DFT results

According to r²SCAN+rVV10, the band of the N-H stretch of hydrogen-bonded NH bonded to three Al (one mode per cell) at the reacting site before the step N-H* + N-Hf(NH2)3* → (N)2Hf(NH2)2* + NH3 (earlier: HfCl4 binds at N-H and loses Cl as HCl, then NH3 replaces the grafted group's Cl with NH2, releasing HCl (three times)) on saturated AlN(10-10) with one Al–NH2 bond per topmost Al and one N–H bond per topmost N (0.9 nm² cell) (remark: rough for a hydrogen-bonded group) has a 0→1 transition wavenumber (Morse oscillator estimate) of 2990 cm⁻¹.
At the r²SCAN+rVV10 level, the band of the O-H stretch of hydrogen-bonded OH bonded to three Al (3 modes per cell) at the reacting site before the step O-H* + SiMe3(NMe2) → O-SiMe3* + HNMe2 on hydroxylated alpha-Al2O3 (1-102) carrying 4.1 × 10¹⁴ terminal and 4.1 × 10¹⁴ bridging OH per cm² (1.2 nm² cell) (remark: such values missed their lab check in r2SCAN+rVV10; rough for a hydrogen-bonded group) shows a 0→1 transition wavenumber (Morse oscillator estimate) of 2521 cm⁻¹.